## Mo₂S₃Se (Pm), nanosheet, N = 2 layers
PBE+D3(BJ) results
average nearest-neighbor distance ⟨d_NN⟩: 2.420 Å
distance between the outermost atomic planes: 9.685 Å
mean interlayer distance: 6.167 Å

## B1 vanadium carbide(001) surface, 4.1 Å thick
DFT (r2SCAN) results
average nearest-neighbor distance ⟨d_NN⟩: 1.993 Å
separation of the film's two opposite outermost atomic planes: 2.122 Å
shortest interatomic distance: 1.993 Å

## vanadium molybdenum carbide VMoC₂ (R3̄m), (101̄0) face, 3.5 Å thick
DFT (PBEsol) results
average nearest-neighbor distance ⟨d_NN⟩: 2.011 Å
separation of the film's two opposite outermost atomic planes: 2.120 Å
shortest interatomic distance: 1.966 Å

## Ga4P2AsSb (R3m), (11-20) surface, 8.1 Å film
DFT (r2SCAN) results
average nearest-neighbor distance ⟨d_NN⟩: 2.388 Å
separation of the film's two opposite outermost atomic planes: 7.254 Å
shortest interatomic distance: 2.322 Å

## alumina (Al₂O₃) (R3̄), (112̄0) face, 9.6 Å thick
DFT (PBEsol) results
average nearest-neighbor distance ⟨d_NN⟩: 1.816 Å
separation of the film's two opposite outermost atomic planes: 9.085 Å
shortest interatomic distance: 1.713 Å

## vanadium ruthenium oxide VRuO₄ (P2₁/c), (010) face, 4.7 Å thick
DFT-LDA results
average nearest-neighbor distance ⟨d_NN⟩: 1.795 Å
separation of the film's two opposite outermost atomic planes: 3.732 Å
shortest interatomic distance: 1.702 Å

## Ga3PAs2 (Imm2), (010) surface, 11.8 Å film
DFT (PBEsol) results
average nearest-neighbor distance ⟨d_NN⟩: 2.381 Å
separation of the film's two opposite outermost atomic planes: 10.36 Å
shortest interatomic distance: 2.328 Å

## wurtzite CdS (P63mc), (10-10) surface, 14.6 Å film
DFT (PBE) results
average nearest-neighbor distance ⟨d_NN⟩: 2.523 Å
separation of the film's two opposite outermost atomic planes: 12.51 Å
shortest interatomic distance: 2.436 Å

## thorium palladium silicide ThPd₂Si₂ (I4/mmm), (100) face, 8.4 Å thick
DFT (r2SCAN) results
average nearest-neighbor distance ⟨d_NN⟩: 2.547 Å
separation of the film's two opposite outermost atomic planes: 6.529 Å
shortest interatomic distance: 2.357 Å

## zirconium silicate (ZrSiO₄) (F4̄3m), (110) face, 5.8 Å thick
DFT (PBEsol) results
average nearest-neighbor distance ⟨d_NN⟩: 1.673 Å
separation of the film's two opposite outermost atomic planes: 4.825 Å
shortest interatomic distance: 1.542 Å

## cobalt monophosphide (CoP), (001) slab, approx. thickness 11 Å, B instead of the outermost P
DFT (PBEsol) results
average nearest-neighbor distance ⟨d_NN⟩: 2.123 Å
nearest-neighbor distance between a substituted site and the rest of the film: 1.993 Å

## zircon-type hafnium silicate(110) surface, 4.7 Å thick
DFT (PBEsol) results
average nearest-neighbor distance ⟨d_NN⟩: 1.736 Å
separation of the film's two opposite outermost atomic planes: 4.246 Å
shortest interatomic distance: 1.650 Å